First-principles data

formula; symmetry; functional; volume [Å³ per atom]
Hf2Te5; P21/m; r2SCAN+rVV10; 31.7